Crystal & Case & Method & Result \\
\hline
Me2S adsorbed on hydroxylated α-Al2O3(0001), with 15.3 bridging OH per nm² & coverage 0.73 per nm², intact & r2SCAN+rVV10 & shortest H···S hydrogen-bond distance (surface O-H donor) 2.50 Å \\
Co(acac)3 adsorbed on α-cristobalite SiO2(101) with 4.9 single silanols per nm² & molecular adsorption, coverage 0.61 nm⁻² & r2SCAN+rVV10 & shortest H···O hydrogen-bond distance (surface O-H donor) 1.74 Å; maximum change in C–O bond length upon adsorption 0.018 Å; maximum change in Co–O bond length upon adsorption 0.017 Å; maximum change in C–C bond length upon adsorption -0.011 Å \\
CF4/Si(100)-(2×1) with OH and H on opposite ends of each dimer and every OH on the same side of the row & molecular adsorption, coverage 0.85 nm⁻² & r2SCAN+rVV10 & shortest H···F hydrogen-bond distance (surface O-H donor) 2.18 Å; maximum change in C–F bond length upon adsorption 0.009 Å \\